r2SCAN+rVV10 run on an As dangling bond (backed by two Ga and one Al) near the interface of Al2O3 on As-terminated GaAs(001), 1.0 Å into the GaAs from interface 2, the lower As-terminated (001) face of GaAs against Al2O3, total charge 0, reaction: As-H + HF → As-F + H2 (remark: one path at one site in one model; an end point may not be fully relaxed; the path dips below its end; not checked against measurements) finished: ΔE_rxn = -0.07 eV